| Compound | Space group | System | Theory | Remark | Mean electron effective mass [m_e] |
|---|---|---|---|---|---|
| monoclinic SnGeSi2O8 | Pm | - | DFT (PBEsol) | - | 0.33 |
| monoclinic Bi4Sb2STe8 | C2/m | - | r2SCAN meta-GGA | - | 0.13 |
| cubic ordered Li2Se0.75S0.25 | Pm-3m | - | DFT (PBE) | - | 0.38 |
| orthorhombic La2AgCuSe4 | Pma2 | - | r2SCAN+D4 | - | 0.40 |
| GaAlS3 | Cc | - | r2SCAN meta-GGA | - | 0.38 |
| monoclinic Hf2SnS2Se4 | Cm | - | AM05 | doubtful | 0.60 |
| monoclinic Y2ScIn3N6 | Pm | - | DFT (PBE) | - | 0.29 |
| CdTeMoO6 | P-421m | - | PBE+D3(BJ) | - | 1.59 |
| spinel Sc2ZnO4 | - | - | DFT (PBEsol) | - | 0.43 |
| orthorhombic In4AlPAs4 | Imm2 | - | r2SCAN meta-GGA | - | 0.05 |
| trigonal HfPt2S6 | P-31m | isolated sheet, 1 monolayer | DFT (PBEsol) | - | 1.02 |
| orthorhombic CdHgSb2S4Cl2 | Pmn21 | - | LAK | - | 0.43 |
| monoclinic ordered GeS0.5Se0.5 | P21/m | - | DFT (PBE) | - | 0.25 |
| rhombohedral SrY2B2O7 | R32 | - | DFT (PBEsol) | - | 0.57 |
| monoclinic W2MoS5Se | Cm | isolated sheet, 2-layer slab | PBE+D3(BJ) | doubtful | 0.76 |
| rhombohedral GeSb2Se4 | R3m | - | rev-vdW-DF2 | doubtful: the gap is so narrow that the bands may be inverted | 0.15 |
| monoclinic BiSbSe2Te | C2/m | isolated sheet, 1 monolayer | PBE+D3(BJ) | - | 0.10 |
| Mo2SSe3 | P21/m | sheet, 2 layers | vdW-DF | doubtful | 0.99 |
| monoclinic HfSn2S5Se | Cm | isolated sheet, 1 monolayer | rev-vdW-DF2 | - | 0.54 |
| monoclinic InGa5Se6 | Cm | - | r2SCAN+D3(BJ) | - | 0.14 |
| Ag2TlInI4 | I422 | - | DFT (PBEsol) | - | 0.38 |
| rhombohedral YInGa2Al4O12 | R3 | - | AM05 | - | 0.31 |
| hexagonal Cs3CuO | P63/mmc | - | PBE+D3(BJ) | doubtful | 0.72 |
| monoclinic PbCd2SeTe2 | Cm | - | r2SCAN meta-GGA | doubtful | 0.38 |